{"compound": "CsNaH2I4", "space_group": "I422", "method": "PBEsol", "remark": "without LO-TO splitting", "highest optical phonon frequency at Γ [cm⁻¹]": 889}
{"compound": "InGaAl2N4", "space_group": "R3m, no. 160", "method": "PBEsol on HSE06 bands+SOC", "μ_n (directional avg., T = 300 K) [cm²/Vs]": 807.5, "basal-plane component of the electron mobility tensor at 300 K [cm²/Vs]": 755.0, "300 K electron mobility along the crystallographic c-axis [cm²/Vs]": 912.5, "300 K hole mobility μ_p, avg. over crystal directions [cm²/Vs]": 23.05, "hole mobility perpendicular to the c axis at 300 K [cm²/Vs]": 34.55, "μ_h along c at 300 K [cm²/Vs]": 0.060}
{"compound": "NaRhF6", "space_group": "R-3, no. 148", "system": "-2.4% biaxial strain in the (0001) plane, other dimensions held", "method": "AM05", "magnetic moment per atom [μB/atom]": 0.25}
{"compound": "RhSn2", "space_group": "I4/mcm", "system": "-1% biaxial strain in the (001) plane", "method": "PBEsol", "N(E) within ~0.2 eV of E_F [states/eV per atom]": 0.401, "E_strain [meV per atom]": 2.942, "average in-plane stress (tensile positive) [GPa]": -2.455}